DFT results

With MACE-MPA-0 (machine-learned potential), we obtain for Ba2Pd4AuSn3 [P-4m2] an elastic constant C11 of 87.46 GPa, an elastic constant C12 of 31.71 GPa, an elastic constant C13 of 52.99 GPa, an elastic constant C33 of 75.16 GPa and an elastic constant C44 of -51.77 GPa.

With PET-OMAD-S (machine-learned potential), we obtain for GaRuSr₂ [R3m] an elastic constant C11 of 72.24 GPa, an elastic constant C12 of 37.47 GPa, an elastic constant C13 of 0.05 GPa, an elastic constant C33 of -0.07 GPa and an elastic constant C44 of -0.02 GPa.

With PET-OMAD-S (machine-learned potential), we obtain for BaSrIrGa [R3m] an elastic constant C11 of 59.79 GPa, an elastic constant C12 of 33.99 GPa, an elastic constant C13 of -0.01 GPa, an elastic constant C33 of -0.05 GPa and an elastic constant C44 of -0.03 GPa.

With SevenNet-l3i5 (machine-learned potential), we obtain for Au₈Sb [I4/mmm] an elastic constant C11 of 115.2 GPa, an elastic constant C12 of 118.3 GPa, an elastic constant C13 of 113.2 GPa, an elastic constant C33 of 128.9 GPa and an elastic constant C44 of 0.95 GPa.

Calculations on Cs4PtO4 [I4/m] with SevenNet-l3i5 (machine-learned potential) yield an elastic constant C11 of 19.16 GPa, an elastic constant C12 of 11.55 GPa, an elastic constant C13 of 16.94 GPa, an elastic constant C33 of 42.54 GPa and an elastic constant C44 of -0.90 GPa.

Calculations on La2Ni3AlGe4 [P-4m2] with MACE-MPA-0 (machine-learned potential) yield an elastic constant C11 of 155.1 GPa, an elastic constant C12 of 48.35 GPa, an elastic constant C13 of 77.55 GPa, an elastic constant C33 of 167.8 GPa and an elastic constant C44 of -15.09 GPa.

Calculations on AlPtRhMn [F4̄3m] with DFT (PBEsol) (remark: doubtful: the cell is unstable against strain in DFT) yield an elastic constant C11 of 172.4 GPa, an elastic constant C12 of 226.8 GPa and an elastic constant C44 of 118.7 GPa.

Calculations on CuAg₂Mg [Fm3̄m] with EAM (force field) yield an elastic constant C11 of 84.74 GPa, an elastic constant C12 of 92.02 GPa and an elastic constant C44 of 32.83 GPa.

With EAM (force field), we obtain for W2Co3Cu3 [R32] an elastic constant C11 of -75.07 GPa, an elastic constant C12 of 423.2 GPa, an elastic constant C13 of 112.5 GPa, an elastic constant C33 of 238.7 GPa, an elastic constant C44 of -133.6 GPa and a highest zone-centre vibration of the computed cell of 327.8 cm⁻¹.

Calculations on ZnTe [P4/nmm] with optB88-vdW yield an elastic constant C11 of 66.33 GPa, an elastic constant C12 of 6.94 GPa, an elastic constant C13 of 11.52 GPa, an elastic constant C33 of 16.99 GPa and an elastic constant C44 of -1.37 GPa.

Calculations on K2NaSbO4 [I-4] with MACE-MPA-0+D3(BJ) (machine-learned potential) yield an elastic constant C11 of 80.32 GPa, an elastic constant C12 of 16.04 GPa, an elastic constant C13 of 28.86 GPa, an elastic constant C33 of 25.28 GPa and an elastic constant C44 of 12.08 GPa.

With PET-MAD-S 1.6 (machine-learned potential), we obtain for ScAlGe [P4/nmm] an elastic constant C11 of 149.2 GPa, an elastic constant C12 of 80.08 GPa, an elastic constant C13 of 31.27 GPa, an elastic constant C33 of 165.2 GPa and an elastic constant C44 of -7.68 GPa.